Calculated properties

With MACE-MPA-0+D3(BJ) (machine-learned potential), we obtain for a Nb-on-Zn substitution in cubic zinc telluride (1 in 16) a substitution energy of 2.42 eV.
Calculations on an Ag-on-Au substitution in PtPd₂Au [C2/m] (1 in 9) with DFT (PBEsol) yield a substitution energy of -0.05 eV.
With PET-OMat-S (machine-learned potential), we obtain for a Sr-on-Na substitution in KNa₂Au₃As₂ [R3̄m] (1 in 8) a substitution energy of -0.88 eV.
With DFT (r2SCAN), we obtain for a P-on-N substitution (site 2 of 3) in Nb₆CN₅ [P6̄m2] (1 in 20) a substitution energy of 2.86 eV.
Calculations on Ge substituting for P (site 2 of 4) in InAl7P4As4 [Pm] (1 in 16) with DFT (PBEsol) yield a substitution energy of 2.16 eV.
Calculations on Be substituting for Cu in L12 AuCu3 [Pm-3m] (1 in 24) with r2SCAN+SOC yield a substitution energy of 0.07 eV.
With PET-OMat-S (machine-learned potential), we obtain for a Cl-on-S substitution (next to 3 Hf) in HfTaS₂Se₂ [P3m1] (1 in 8) (remark: doubtful: it includes the strain energy of another functional's geometry) a substitution energy of -0.29 eV.
With PET-OMat-S (machine-learned potential), we obtain for Ge substituting for Sn (site 2 of 2) in Sr9Sn3O2 [P-3m1] (1 in 6) a substitution energy of 0.67 eV.
With BEEF-vdW, we obtain for a P-on-C substitution (next to 4 Si) in WSi₂C₃ [P3m1] (1 in 12) (remark: doubtful: it includes the strain energy of another functional's geometry) a substitution energy of 1.06 eV.
Calculations on a Cd-on-In substitution (site 4 of 4) in In₄Ga₂N₃As₃ [P3m1] (1 in 16) with DFT (r2SCAN) yield a substitution energy of 0.34 eV.
Calculations on a Nb-on-Ti substitution in MgTiIrGa [F4̄3m] (1 in 16) with vdW-DF-C09 (remark: doubtful: it includes the strain energy of another functional's geometry) yield a substitution energy of 1.45 eV.
Calculations on a Pt-on-Ir substitution in K₂NaIrH₆ [Fm3̄m] (1 in 4) with BLYP (remark: doubtful: it includes the strain energy of another functional's geometry) yield a substitution energy of 1.17 eV.
Calculations on a Ti-on-Zr substitution in ZrCuGa [F4̄3m] (1 in 8) with r2SCAN+SOC (remark: doubtful: it includes the strain energy of another functional's geometry) yield a substitution energy of 0.62 eV.
With r2SCAN+rVV10, we obtain for Co substituting for Si in hexagonal WSi2 [P6222] (1 in 18) a substitution energy of 0.44 eV.
Calculations on a Lu-on-Hf substitution in hafnium triselenide [P2₁/m] (1 in 8) with rVV10 yield a substitution energy of -0.08 eV.
Calculations on a La-on-Y substitution in YRhH₆ [R3̄m] (1 in 8) with DFT (r2SCAN) yield a substitution energy of -0.52 eV.
With DFT (PBEsol), we obtain for a Zn-on-Al substitution in ZrIn₂Al [I4/mmm] (1 in 9) a substitution energy of 0.37 eV.
Calculations on a Br-on-I substitution in a sheet of ZrS₂I₂ (1 in 12) with PET-OMat-S (machine-learned potential) yield a substitution energy of -0.57 eV.
With r2SCAN+rVV10, we obtain for a Pb-on-In substitution in InCoF₆ [R3̄] (1 in 4) (remark: doubtful: the run may have ended in a false, metastable or unconverged electronic or spin state) a substitution energy of 1.49 eV.
With MACE-MPA-0 (machine-learned potential), we obtain for Cu substituting for Ru in YRu2GeP [I4mm] (1 in 10) a substitution energy of 1.13 eV.
Calculations on Mn substituting for W in WAl3 [Pmm2] (1 in 8) with DFT (PBEsol) yield a substitution energy of 0.01 eV.
Calculations on a Bi-on-Si substitution in Hf₂IrSi₂ [C2/m] (1 in 12) with optB88-vdW (remark: doubtful: it includes the strain energy of another functional's geometry) yield a substitution energy of 4.18 eV.
Calculations on a Ge-on-Al substitution in V₆AlSn [Pm3̄] (1 in 4) with DFT (PBEsol) yield a substitution energy of -0.96 eV.
With SevenNet-0 (machine-learned potential), we obtain for a Ga-on-Pb substitution in PZO [Imma] (1 in 8) a substitution energy of 0.82 eV.